At the transition-state theory on r2SCAN+rVV10 level, a single Ni adatom at a close-packed step of Mo(110) (remark: this method missed its lab check on barriers; the slab's magnetism may be an artefact) shows a Γ_hop per path on the terrace at 25 °C of 33000 s⁻¹, a Γ_hop per path on the terrace at 100 °C of 1.1e+06 s⁻¹, a Γ_hop per path on the terrace at 250 °C of 6.3e+07 s⁻¹ and a Γ_hop per path on the terrace at 400 °C of 5.9e+08 s⁻¹.
At the transition-state theory on r2SCAN+rVV10 with PBEsol's prefactor level, an isolated Rh adatom at an In-alloyed A-type step edge on Rh(111) (In in alternate edge sites) (remark: this method missed its lab check on barriers; the slab's magnetism may be an artefact; the added element's arrangement is assumed) shows a Γ_hop per path on the terrace at 25 °C of 1.9e+09 s⁻¹, a Γ_hop per path on the terrace at 100 °C of 7.9e+09 s⁻¹, a Γ_hop per path on the terrace at 250 °C of 4e+10 s⁻¹ and a Γ_hop per path on the terrace at 400 °C of 9.7e+10 s⁻¹.
According to transition-state theory on r2SCAN+rVV10, a single Au adatom at an A step (with a square microfacet) of Au(111) (remark: this method missed its lab check on barriers) has a Γ_hop per path on the terrace at 25 °C of 6.8e+09 s⁻¹ and a Γ_hop per path on the terrace at 100 °C of 1.9e+10 s⁻¹.
According to transition-state theory on PBEsol with r2SCAN+rVV10's prefactor, an isolated Cu adatom at an Mg-alloyed A-type step edge on Cu(111) (Mg in alternate edge sites) (remark: the same calculation in r2SCAN+rVV10 missed its lab check on barriers; the adatom is metastable, as it's lower once it enters or rearranges the surface; the added element's arrangement is assumed) has a Γ_hop per path on the terrace at 25 °C of 9.3e+10 s⁻¹.
At the transition-state theory on RPBE with PBEsol's prefactor level, a single Cu adatom at an A step (with a square microfacet) of Ru(0001) (remark: the same calculation in r2SCAN+rVV10 missed its lab check on barriers) shows a Γ_hop per path on the terrace at 25 °C of 4.9e+10 s⁻¹.
At the transition-state theory on r2SCAN+rVV10 level, a single Cu adatom at a close-packed step of Ir(100) (remark: this method missed its lab check on barriers) shows a Γ_hop per path on the terrace at 25 °C of 2.1 s⁻¹, a Γ_hop per path on the terrace at 100 °C of 600 s⁻¹, a Γ_hop per path on the terrace at 250 °C of 380000 s⁻¹ and a Γ_hop per path on the terrace at 400 °C of 1.4e+07 s⁻¹.
At the transition-state theory on r2SCAN+rVV10 level, one adsorbed Al atom at a B-type step (triangular, {111}-like step face) on Al(111) (remark: this method missed its lab check on barriers; only a scale, as the barrier is under 3 kT) shows a Γ_hop per path on the terrace at 250 °C of 4e+11 s⁻¹ and a Γ_hop per path on the terrace at 400 °C of 6.5e+11 s⁻¹.
At the transition-state theory on RPBE level, an isolated Ru adatom at the B-type step (triangular microfacet) on Co(0001) (remark: the same calculation in r2SCAN+rVV10 missed its lab check on barriers; only a scale, as the barrier is under 3 kT) shows a Γ_hop per path on the terrace at 100 °C of 1e+11 s⁻¹, a Γ_hop per path on the terrace at 250 °C of 2.4e+11 s⁻¹ and a Γ_hop per path on the terrace at 400 °C of 3.8e+11 s⁻¹.
At the transition-state theory on PBEsol level, a single Ru adatom at an A step (with a square microfacet) of Pt(111) (remark: the same calculation in r2SCAN+rVV10 missed its lab check on barriers; the adatom is metastable, as it's lower once it enters or rearranges the surface) shows a Γ_hop per path on the terrace at 25 °C of 1.6e+09 s⁻¹, a Γ_hop per path on the terrace at 100 °C of 7.2e+09 s⁻¹, a Γ_hop per path on the terrace at 250 °C of 4e+10 s⁻¹ and a Γ_hop per path on the terrace at 400 °C of 1e+11 s⁻¹.
At the transition-state theory on RPBE with r2SCAN+rVV10's prefactor level, a single Ir adatom at a close-packed step of W(110) (remark: the same calculation in r2SCAN+rVV10 missed its lab check on barriers) shows a Γ_hop per path on the terrace at 25 °C of 0.00047 s⁻¹, a Γ_hop per path on the terrace at 100 °C of 0.56 s⁻¹, a Γ_hop per path on the terrace at 250 °C of 1800 s⁻¹ and a Γ_hop per path on the terrace at 400 °C of 160000 s⁻¹.
According to transition-state theory on RPBE, a single Cu adatom at an A step (with a square microfacet) of Ni(111) (remark: the same calculation in r2SCAN+rVV10 missed its lab check on barriers; only a scale, as the barrier is under 3 kT) has a Γ_hop per path on the terrace at 25 °C of 1.5e+11 s⁻¹, a Γ_hop per path on the terrace at 100 °C of 2.4e+11 s⁻¹, a Γ_hop per path on the terrace at 250 °C of 4.2e+11 s⁻¹ and a Γ_hop per path on the terrace at 400 °C of 5.7e+11 s⁻¹.
According to transition-state theory on RPBE with r2SCAN+rVV10's prefactor, a lone Os adatom at an A-type step edge on the Os(0001) surface (remark: the same calculation in r2SCAN+rVV10 missed its lab check on barriers) has a Γ_hop per path on the terrace at 25 °C of 0.0090 s⁻¹, a Γ_hop per path on the terrace at 100 °C of 7.9 s⁻¹, a Γ_hop per path on the terrace at 250 °C of 18000 s⁻¹ and a Γ_hop per path on the terrace at 400 °C of 1.3e+06 s⁻¹.